cubic GaSb (110)/chalcopyrite CuAlTe$_{2}$ (110) heterojunction by HSE06 → valence offset (film less substrate) 0.66 eV
Ti-for-Mo substitution at the MoSi$_{2}$/Si interface, MoSi$_{2}$(110) ∥ Si(001), 1.12×10¹⁴ per cm² by r²SCAN (remark: another sort of site lies lower; an idealized interface; this method failed its lab check) → energy relative to the main interface site (as an interstitial, in the interior of Si) 2.61 eV, energy relative to the main interface site (as an interstitial, in the interface) -0.19 eV, energy relative to the main interface site (in place of Si, in the first atomic layer of MoSi2) -0.29 eV, energy relative to the main interface site (in place of Mo, in the second atomic layer of MoSi2) 0.00 eV, energy relative to the main interface site (in place of Mo, in the interior of MoSi2) 0.38 eV